Simulation summary

* GaAs [No. 216], Sn_Ga at the As core of the vacancy-type Frank partial, Burgers vector 1/3⟨111⟩, line along ⟨110⟩, fault plane (111), lowest core structure found, one defect per 16.0 Å of line: HSE06 on r2SCAN geometries (remark: the same calculation in r2SCAN missed its lab check in Si; includes the potential of a charged line, which depends on the cell) binding energy to the dislocation (positive if they attract, Fermi level 0.26 eV above the valence band) 0.38 eV, binding energy to the dislocation (positive if they attract, Fermi level 1.22 eV above the valence band) 0.98 eV
* Ta [No. 229], substitutional Ag (Ta site) at the 1/2⟨111⟩ dislocation of edge character, Burgers vector 1/2⟨111⟩, line along ⟨112⟩, glide plane (110), one defect per 8.0 Å of line: r2SCAN on PBEsol geometries (remark: this method missed its lab check) binding energy to the dislocation (positive if they attract) 0.18 eV
* Si [Fd-3m], interstitial S at the 90° Shockley partial, Burgers vector 1/6⟨112⟩, line along ⟨110⟩, glide plane (111), core structure: glide set, with the single-period reconstruction, one defect per 15.4 Å of line: HSE06 on r2SCAN geometries (remark: the same calculation in r2SCAN missed its lab check) binding energy to the dislocation (positive if they attract, charge 0) 1.69 eV
* Ge [No. 227], helium interstitial at the 90° Shockley partial, Burgers vector 1/6⟨112⟩, line along ⟨110⟩, glide plane (111), core structure: glide set, with the single-period reconstruction, one defect per 16.1 Å of line: DFT (r2SCAN) (remark: this method missed its lab check in Si; the clean core has a lower form, which was corrected for) binding energy to the dislocation (positive if they attract, Fermi level 0.02 eV above the valence band) 0.32 eV, binding energy to the dislocation (positive if they attract, Fermi level 0.25 eV above the valence band) 0.32 eV
* SiC [P63mc], Ga on Si's site at the C core of the Frank partial of vacancy type, 4H polytype, Burgers vector 1/4[0001], line along ⟨11-20⟩, fault plane (0001), lowest core structure found, one defect per 12.3 Å of line: DFT (r2SCAN) (remark: this method missed its lab check in Si; the clean core has a lower form, which was corrected for) binding energy to the dislocation (positive if they attract, charge -1) 0.85 eV, binding energy to the dislocation (positive if they attract, charge 0) 1.98 eV
* BP [No. 216], Cu interstitial at the B-core 30° Shockley partial dislocation, Burgers vector 1/6⟨112⟩, line along ⟨110⟩, glide plane (111), core structure: glide set, with its core atoms paired along the line, one defect per 12.8 Å of line: HSE06 on r2SCAN geometries (remark: the same calculation in r2SCAN missed its lab check in Si; includes the potential of a charged line, which depends on the cell) binding energy to the dislocation (positive if they attract, Fermi level 0.16 eV above the valence band) 2.04 eV, binding energy to the dislocation (positive if they attract, Fermi level 1.69 eV above the valence band) 2.04 eV
* InP [No. 216], Be dopant on the In sublattice at the P-core Lomer dislocation (pure edge), Burgers vector 1/2⟨110⟩, line along ⟨110⟩, glide plane (001), core structure: 5/7 ring, one defect per 16.7 Å of line: HSE06 on r2SCAN geometries (remark: the same calculation in r2SCAN missed its lab check in Si; includes the potential of a charged line, which depends on the cell; the crystal between the cell's cores is strongly sheared) binding energy to the dislocation (positive if they attract, Fermi level 0.44 eV above the valence band) 0.94 eV, binding energy to the dislocation (positive if they attract, Fermi level 0.91 eV above the valence band) 0.94 eV
* GaN [P63mc], P on N's site at the perfect basal screw dislocation, Burgers vector 1/3⟨11-20⟩, line along ⟨11-20⟩, core structure: shuffle set, in the middle of a six-membered ring, one defect per 12.7 Å of line: DFT (r2SCAN) (remark: this method missed its lab check in Si) binding energy to the dislocation (positive if they attract, charge 0) 1.05 eV, binding energy to the dislocation (positive if they attract, charge +1) 1.55 eV
* Au [No. 225], Au interstitial at the 60° 1/2⟨110⟩ dislocation, Burgers vector 1/2⟨110⟩, line along ⟨110⟩, glide plane (111), one defect per 8.7 Å of line: DFT-PBEsol (remark: the same calculation in r2SCAN missed its lab check in other metals; may not be converged with the cell's size) binding energy to the dislocation (positive if they attract) 2.38 eV
* CdTe [No. 216], substitutional N on the Te site at the Te-core 30° Shockley partial, Burgers vector 1/6⟨112⟩, line along ⟨110⟩, glide plane (111), lowest core structure found, one defect per 18.5 Å of line: DFT (r2SCAN) (remark: this method missed its lab check in Si; includes the potential of a charged line, which depends on the cell) binding energy to the dislocation (positive if they attract, Fermi level 0.51 eV above the valence band) 0.53 eV, binding energy to the dislocation (positive if they attract, Fermi level 1.12 eV above the valence band) -0.11 eV